Calculated properties

Within r²SCAN, Sc3CSb (Cmmm) is found to have a real part of the dielectric function at 633 nm of 5.7 and an imaginary relative permittivity (2nk) at 633 nm of 12.